DFT (r2SCAN) run on Sc3Se (space group Cmcm, No. 63), (001)-oriented surface, t_film = 12.7 Å finished: WF = 3.2 eV
DFT (r2SCAN) run on LaRhPdIn2 (space group P4/nmm), (100) surface, 9.1 Å film finished: WF = 3.8 eV
DFT-PBEsol run on RhPt5, film, in (100) orientation,, ~10 Å thick, outermost Pt replaced by Ni finished: WF = 4.9 eV
DFT (r2SCAN) run on Co3Si (space group Pm-3m, No. 221), (311)-oriented surface, t_film = 10.4 Å finished: WF = 4.6 eV
DFT-PBEsol run on V4SiSe8 (space group F-43m, No. 216), (001)-oriented surface, t_film = 14.9 Å finished: WF = 4.7 eV
DFT-PBEsol run on Fe2AlB2 (space group P4/mbm, No. 127), (101)-oriented surface, t_film = 8.8 Å finished: WF = 4.6 eV
DFT (r2SCAN) run on Pu (space group Fddd, No. 70), (010)-oriented surface, t_film = 12.4 Å finished: WF = 3.2 eV
SG4 run on Au6Ag5Cu (space group Immm, No. 71), (001)-oriented surface, t_film = 6.1 Å finished: WF = 4.6 eV
PBEsol+SOC run on CeAl, (110) film, about 9 Å thick finished: WF = 3.0 eV
rev-vdW-DF2 run on TaPd2 (space group Immm, No. 71), (010)-oriented surface, t_film = 7.7 Å finished: WF = 4.7 eV
HISS run on MgSc5Ir4 (space group P4/mmm), (110) surface, 6.6 Å film finished: WF = 4.0 eV
rMS-RPBEl run on YbAl2Ge2, film, in (0001) orientation,, ca. 14 Å thick finished: WF = 4.3 eV
rev-vdW-DF2 run on Pt2Ag3, (110) film, about 9 Å thick ({210} on the underlying cubic axes) finished: WF = 5.0 eV
DFT-PBEsol run on HfZr5In6 (space group Immm), (001) surface, 13.2 Å film finished: WF = 3.9 eV
vdW-DF-C09 run on AuZn5 (space group P-62m, No. 189), (10-10)-oriented surface, t_film = 8.2 Å finished: WF = 3.2 eV
HSE12s run on TaPt (space group P4/mmm, No. 123), (101)-oriented surface, t_film = 4.6 Å finished: WF = 4.7 eV
DFT (r2SCAN) run on WPt5Zn4 (space group P4/mmm, No. 123), (110)-oriented surface, t_film = 3.9 Å finished: WF = 4.9 eV
DFT-PBEsol run on Ta10W (space group C2/m, No. 12), (100)-oriented surface, t_film = 11.7 Å finished: WF = 3.7 eV
BEEF-vdW run on Mo2C (space group R-3m, No. 166), (11-20)-oriented surface, t_film = 10.4 Å finished: WF = 4.3 eV; vs experiment: Mo2C (phase not stated): work function 4.74 eV
vdW-DF3-opt2 run on HfGeTe, film, in (100) orientation,, ca. 10 Å thick finished: WF = 4.6 eV
vdW-DF3-opt2 run on MoVS4, substitutional I on the S site (next to 2 Mo and 1 V) in a sheet, on 1 of 24 sublattice sites (remark: doubtful) finished: WF = 5.8 eV
DFT (r2SCAN) run on Ba6Mg2In (space group Fmmm, No. 69), (001)-oriented surface, t_film = 9.1 Å finished: WF = 2.6 eV
hybrid DFT (HSE06) run on Nb2VAu2 (space group I4/mmm, No. 139), (001)-oriented surface, t_film = 22.8 Å finished: WF = 4.7 eV
BLYP run on W2ReMoS6Se2, 2D sheet (remark: doubtful) finished: WF = 4.1 eV
DFT-PBEsol run on SrPd4Bi2, film, in (001) orientation,, ca. 11 Å thick, in the ordered crystal's own setting finished: WF = 3.9 eV
DFT-PBEsol run on MoSSe, Cl substituting for S in a sheet, 1 in 12 (remark: doubtful) finished: WF = 4.3 eV
DFT (LDA) run on Ti8N3O2 (space group C2/m, No. 12), (110)-oriented surface, t_film = 5.0 Å finished: WF = 3.1 eV
hybrid DFT (HSE06) run on Au2PdSn (space group I-4m2, No. 119), (100)-oriented surface, t_film = 4.1 Å (remark: doubtful) finished: WF = 4.6 eV
hybrid DFT (HSE06) run on PtCu6 (space group R-3, No. 148), (11-20)-oriented surface, t_film = 10.2 Å finished: WF = 4.3 eV
BEEF-vdW run on Ti2Nb3N5 (space group I4/mmm, No. 139), (110)-oriented surface, t_film = 8.6 Å finished: WF = 3.2 eV
DFT-PBEsol run on NaOsO3 (space group Pnma, No. 62), (100)-oriented surface, t_film = 10.7 Å finished: WF = 5.1 eV
hybrid DFT (HSE06) run on Y5Ir4In (space group P4/mmm), (110) surface, 4.7 Å film finished: WF = 3.2 eV